r2SCAN with HSE06 band edges predicts that oxygen-site nitrogen in V₂WO₈ in Cm, no. 8 (2a site at x = 0.9, y = 0, z = 0.11, growth conditions giving the lowest defect formation energy) has a formation energy (E_F = E_g/2) of 4.09 eV.

HSE06 hybrid DFT gives antisite sulfur on the boron sublattice in CaB₄S₇ in Pmn2₁, no. 31 (crystallographic site 4b, atomic coordinates (0.12, 0.67, 0.37)) (remark: further charges may be stable) a transition level (+3/+1) above E_v of 0.55 eV, a transition level (+3/+1) below E_c of 3.22 eV, a donor level (+1/0) above E_v of 1.36 eV, a donor level (+1/0) below E_c of 2.42 eV, an acceptor level (0/-1) above E_v of 1.54 eV and an acceptor level (0/-1) below E_c of 2.23 eV.

r2SCAN with HSE06 band edges predicts that antisite nitrogen on the aluminum sublattice in Al₅C₃N in P6₃mc, no. 186 (Wyckoff position 2b at (1/3, 2/3, 0.89)) (remark: further charges may be stable) has a no. of unpaired electrons for defect charge 0 of 0.00, a no. of unpaired electrons for defect charge -1 of 1 and a no. of unpaired electrons for defect charge -2 of 2.

r2SCAN meta-GGA predicts that the (110) surface of cubic SrVO3 in Pm-3m (ending in half a plane of O over SrVO) has a workfunction of 4.13 eV.

DD-RSH-CAM predicts that a vacant oxygen site in orthorhombic CaGeO₃ perovskite (8d site (0.21, 0.54, 0.71)) (remark: further charges may be stable) has a transition level (+2/0) above E_v of 4.17 eV, a transition level (+2/0) below E_c of 1.00 eV, an acceptor level (0/-1) above E_v of 5.09 eV, an acceptor level (0/-1) below E_c of 0.09 eV, a double acceptor level (-1/-2) above E_v of 5.14 eV and a double acceptor level (-1/-2) below E_c of 0.04 eV.

r2SCAN with HSE06 band edges gives antisite fluorine on the oxygen sublattice in CaBiO(CO₃)F in Pcca, no. 54 (Wyckoff 4d, x = 0.25, y = 0, z = 0.0, most favourable chemical potentials for this defect) (remark: The perfect crystal gains by a distortion that a defect or a carrier set off in another calculation, so it is probably unstable at 0 K, and these numbers are for the undistorted form) an E_form at the VBM (q = +1) of -2.32 eV and an E_form at the VBM (q = -1) of 5.31 eV.

DD-RSH-CAM gives interstitial H in Ba2SiSe4 in P21/m a transition level (+1/-1) above E_v of 2.08 eV and a transition level (+1/-1) below E_c of 1.74 eV.

r2SCAN meta-GGA predicts that Zr₆MnGe₂(11-20) in P-62m, no. 189 (Zr termination above 2 Zr) has a workfunction of 3.52 eV.